Computed values

compound & system & method & remark & result \\
\hline
dehydrated a-SiO$_2$ (1.4 free OH nm⁻², strained and exposed Si) & reaction MoOCl4 → MoOCl4* (with its Mo=O added across a bond of the surface's Si, which opens), 1.45 nm² surface unit cell, gas-phase pressure of 10 Pa & transition-state theory on optB88-vdW//r2SCAN+rVV10 & r2SCAN+rVV10 missed its lab check on sticking probabilities; one patch of a glass that a learned potential made; the product can fall back, so it assumes a further step that takes 1 s; the slab has a lower form; with estimated vibrations & log10(net TOF / s⁻¹) at 150 °C, without competing reactions 3.5; log10(net TOF / s⁻¹) at 250 °C, without competing reactions 1.1; log10(net TOF / s⁻¹) at 350 °C, without competing reactions -1.3; log10(net TOF / s⁻¹) at 450 °C, without competing reactions -3.0 \\
bare ruthenium(0001) & reaction Ru(EtCp)2 → C14H17Ru* + H* (by C-H scission; Ru(EtCp)2 = bis(ethylcyclopentadienyl)ruthenium) at a full inhibitor layer of methoxytrimethylsilane (bound by SiMe3(OMe) → SiC4H11O* + ½ H2; 2.5 per nm²), 1.57 nm² surface unit cell, gas-phase pressure of 10 Pa & transition-state theory on rev-vdW-DF2//r2SCAN+rVV10 & not checked against measurements; an unconfirmed saddle; assumes that the H is carried off; with estimated vibrations & log10(net TOF / s⁻¹) at 150 °C, without competing reactions -8.7; log10(net TOF / s⁻¹) at 250 °C, without competing reactions -7.3; log10(net TOF / s⁻¹) at 350 °C, without competing reactions -6.4 \\
amorphous Si3N4 with 4.3 NH2 and 4.3 NH per nm² & reaction [C2H3O2]* + Ru(tmm)(CO)3 → [C2H3O2]Ru(tmm)(CO)2* + CO (Ru(tmm)(CO)3 = tricarbonyl(trimethylenemethane)ruthenium) at a full inhibitor layer of acetic acid (bound by AcOH + NH2* → C2H3O2* + NH3; 4.3 per nm²), less one molecule per cell,, 1.16 nm² cell, gas at 10 Pa & transition-state theory on ωB97M-V//r2SCAN+rVV10 & not checked against measurements; an unconfirmed saddle; its edge-sharing tetrahedra may be unusually reactive; one patch of a glass that a learned potential made; the slab has a lower form; with estimated vibrations & log10(net TOF / s⁻¹) at 150 °C, without competing reactions -11.4; log10(net TOF / s⁻¹) at 250 °C, without competing reactions -9.3; log10(net TOF / s⁻¹) at 350 °C, without competing reactions -7.8 \\
bare tungsten(110) & reaction [CH3S]* + HfCl4 → Cl* + [CH3S]HfCl3 at a full inhibitor layer of methanethiol (bound by MeSH → CH3S* + ½ H2; 8.1 per nm²), 1.48 nm² surface unit cell, gas-phase pressure of 10 Pa & transition-state theory on r2SCAN+rVV10 & not checked against measurements; from a constrained structure, not a true saddle; the final products' energy is unknown; with estimated vibrations & log10(net TOF / s⁻¹) at 150 °C, without competing reactions -19.1; log10(net TOF / s⁻¹) at 250 °C, without competing reactions -15.8; log10(net TOF / s⁻¹) at 350 °C, without competing reactions -13.4 \\
amorphous HfO$_2$ with 6.7 OH per 100 Å² of surface & reaction O-H* + HfCl4 → O-HfCl3* + HCl at a full inhibitor layer of bis(dimethylamino)dimethylsilane (bound by SiMe2(NMe2)2 + H* → SiC4H12N* + C2H7N; 1.7 per nm²), less one molecule per cell,, 1.19 nm² surface unit cell, gas-phase pressure of 10 Pa & transition-state theory on r2SCAN+rVV10 & not checked against measurements; from a constrained structure, not a true saddle; one patch of a glass that a learned potential made; the true top may be higher; with estimated vibrations & log10(net TOF / s⁻¹) at 150 °C, without competing reactions 2.8; log10(net TOF / s⁻¹) at 250 °C, without competing reactions 4.0; log10(net TOF / s⁻¹) at 350 °C, without competing reactions 4.1 \\
bare copper(111) & reaction [C6H5N]H* + SiH3(NiPr2) → [C6H5N]SiH3* + HNiPr2 (SiH3(NiPr2) = (diisopropylamino)silane) at a full inhibitor layer of aniline (bound by aniline → C6H6N* + ½ H2; 5.4 per nm²), less one molecule per cell,, 1.48 nm² surface unit cell, gas-phase pressure of 10 Pa & transition-state theory on optB88-vdW//r2SCAN+rVV10 & not checked against measurements; a higher saddle may lie on the way; an unconfirmed saddle; other bonds change too; with estimated vibrations & log10(net TOF / s⁻¹) at 150 °C, without competing reactions -18.1; log10(net TOF / s⁻¹) at 250 °C, without competing reactions -14.9; log10(net TOF / s⁻¹) at 350 °C, without competing reactions -12.7 \\
clean TiN(100) & reaction Ru(tmm)(CO)3 → Ru(tmm)(CO)2* + CO* (Ru(tmm)(CO)3 = tricarbonyl(trimethylenemethane)ruthenium) at a full inhibitor layer of methanethiol (bound by MeSH → CH3S* + ½ H2; 6.2 per nm²), 1.78 nm² surface unit cell, gas-phase pressure of 10 Pa & transition-state theory on optB88-vdW//r2SCAN+rVV10 & not checked against measurements; from a constrained structure, not a true saddle; the product can fall back, so it assumes a further step that takes 1 s; with estimated vibrations & log10(net TOF / s⁻¹) at 150 °C, without competing reactions -23.9; log10(net TOF / s⁻¹) at 250 °C, without competing reactions -21.9; log10(net TOF / s⁻¹) at 350 °C, without competing reactions -20.6 \\
amorphous Al2O3 with 7.2 OH per nm² & reaction O-[C6H15Si]* + MoO2Cl2 → O-MoOCl2(O[C6H15Si])* at a full inhibitor layer of butyl(dimethylamino)dimethylsilane (bound by SiMe2(nBu)(NMe2) + H* → SiC6H15* + C2H7N; 2.7 per nm²), 1.11 nm² cell, gas at 10 Pa & transition-state theory on rev-vdW-DF2//r2SCAN+rVV10 & not checked against measurements; a higher saddle may lie on the way; an unconfirmed saddle; one patch of a glass that a learned potential made; the product can fall back, so it assumes a further step that takes 1 s; the slab has a lower form; with estimated vibrations & log10(net TOF / s⁻¹) at 250 °C, without competing reactions -10.8; log10(net TOF / s⁻¹) at 400 °C, without competing reactions -10.6; log10(net TOF / s⁻¹) at 550 °C, without competing reactions -11.2 \\
bare Mo(110) & reaction EtOH → OEt* + H* (by O-H scission; EtOH = ethanol), 1.12 nm² cell, gas at 10 Pa & transition-state theory on r2SCAN+rVV10 & this method missed its lab check on sticking probabilities & log10(net TOF / s⁻¹) at 150 °C, without competing reactions 4.6; log10(net TOF / s⁻¹) at 250 °C, without competing reactions 4.5; log10(net TOF / s⁻¹) at 350 °C, without competing reactions 4.5; log10(net TOF / s⁻¹) at 450 °C, without competing reactions 4.5 \\